First-principles data

Calculations on AlGaAsSb in Pm (2 + 2 superlattice) with DFT (LDA) yield a ρ of 4.817 g/cm3, an average nearest-neighbour interatomic distance of 2.490 Å, a lattice parameter along the a axis of 8.319 Å, a b lattice parameter of 4.153 Å, a cell parameter along the c axis of 11.71 Å and a conventional unit cell angle β of 90.13 degrees.